First-principles data

gas-phase dissociative electron attachment e⁻ + SiH3(NMe2) → SiH2(NMe2)⁻ + H by PBE0-D3(BJ)//ωB97X-D3(BJ) (remark: not checked against measurements) -> thermochemical threshold energy at 0 K 2.56 eV
Ir(CH₂CHCH₂)(CO)₃ + Si₂H₆ → Ir(SiH₃)(CO)₃ + SiH₃CH₂CHCH₂ silylation transition state in the gas phase, singlet channel, step 2 out of 2 by ωB97X-D3(BJ) -> magnitude of the imaginary frequency 322 cm-1, Ir-Si distance (additional bond between the two reactants) 2.59 Å, Ir-Si Mayer bond order (additional bond between the two reactants) 0.38, total Hirshfeld charge on the first reactant's atoms 0.13 e
amorphous InGaZnO4, In atom (bonded to 4 O; to 5 O without the defect; 1.69 Å from the defect) at an O vacancy (charge +2; the missing O was bonded to 1 In, 1 Ga and 1 Zn; nearest metals In at 1.7 Å, Zn at 2.1 Å, Zn at 3.0 Å, Ga at 3.1 Å and Ga at 3.4 Å) by HSE06 on r2SCAN geometries (remark: such values missed their lab check, which had only other elements; a learned potential made the glass; includes a lasting rearrangement of the glass) -> quadrupole coupling C_Q of ¹¹⁵In -349 MHz
amorphous Ga-Zn oxide (Ga:Zn = 1:2), O atom (bonded to 1 Ga and 2 Zn; 3.15 Å from the defect) at an O vacancy (charge 0; the missing O was bonded to 1 Ga and 2 Zn; nearest metals Zn at 1.4 Å, Ga at 1.5 Å, Zn at 2.2 Å, Ga at 3.2 Å and Ga at 3.5 Å) by HSE06 on r2SCAN geometries (remark: such values missed their lab check; a learned potential made the glass) -> quadrupole coupling C_Q of ¹⁷O 5.45 MHz
gas-phase dissociative ionization e⁻ + Ga(NHMe)3 → Ga(NHMe)2 + NHMe⁺ (rearranged) + 2 e⁻ by r2SCAN-D4//ωB97X-D3(BJ) (remark: not checked against measurements) -> thermochemical threshold energy at 0 K 9.38 eV
tBuCOOH adsorbed on bare TiN(100), molecular adsorbate, areal density 0.86 nm⁻² by rev-vdW-DF2 (remark: the same calculation in r2SCAN+rVV10 missed its lab check; at best metastable, as a reacted form is lower in r2SCAN+rVV10) -> adsorption energy (negative if bound) -1.01 eV
the aqueous cleavage of the Sn-O bond of Sn(OH)3-OGa(OH)2(H2O) (a cluster model of an oxide of In, Ga, Zn or Sn, such as IGZO or ITO) by F⁻, 3 further explicit waters, etchant at 1 mol/L, a path on which the metal first binds the new group by PBE0-D3(BJ)/SMD//B3LYP-D4 (remark: this method missed its lab check; the change with temperature is unreliable; the metal has fewer neighbors than in many solids, so may react far more easily than its film; the metal may hold too few waters; ωB97M-V's barriers on metals are below measured ones; forms with a further bridge, which can be much lower, were left out) -> log10 of the Eyring rate per bond in s⁻¹ (80 °C, 1 mol/L of etchant) 6.3
gas-phase dissociative electron attachment e⁻ + BiMe2 → BiMe⁻ + CH3 by B2GP-PLYP-D3(BJ)//ωB97X-D3(BJ) (remark: not checked against measurements) -> thermochemical threshold energy at 0 K 0.73 eV
monoclinic ZrO2 (P21/c), vacancy of Zr next to interstitial H, in its lowest form at each charge by HSE06 (remark: not checked against measurements) -> relaxation volume (charge -3, Fermi level at the valence band top) 5.3 Å³, relaxation volume (charge -3, Fermi level at the conduction band bottom) 7.0 Å³, slope of the formation energy with tensile biaxial strain in the (001) plane (charge -3, Fermi level at the valence band top) -200 meV/%, slope of the formation energy with tensile strain under uniaxial stress along [100] (charge -3, Fermi level at the valence band top) -141 meV/%
CH₂C(C)O(a) → CH₂CO(a) + C(a) on the rhodium (111) surface by optB88-vdW//rev-vdW-DF2 (remark: the same calculation in rev-vdW-DF2 missed its lab check) -> activation barrier from the adsorbed reactant 0.54 eV
hydrogenated amorphous silicon carbonitride (SiCN:H) with 39% H (modelled as Si36N22C28H54), reaction Si-CH3 + H2S → Si-SH + CH4 of one molecule with one Si-CH3 bond, at one 1.85 Å bond picked as typical, with the attacked Si bonded to 1 H, 2 N and 1 C, and the leaving C to 3 H and 1 Si at angles of 110°, 111° and 111° to the bond by transition-state theory on r2SCAN+rVV10 (remark: not checked against measurements; the glass is a bond-switching model; may be several orders of magnitude too high; no tunnelling or back reaction) -> log10 of the rate constant in s⁻¹ (once the molecule is beside the bond, 25 °C) -31.2, log10 of the rate per bond in s⁻¹ (in equilibrium with the gas at 1 bar, 25 °C) -31.3
gas-phase reaction In(OiPr) → In(OH) + propene by ωB97M-V//PBE0-D3(BJ) (remark: not checked against measurements) -> reaction enthalpy at 298 K 56.1 kJ/mol, Gibbs energy of reaction at 298 K and 1 bar 8 kJ/mol, Gibbs energy of reaction at 500 K and 1 bar -26 kJ/mol, Gibbs energy of reaction at 700 K and 1 bar -61 kJ/mol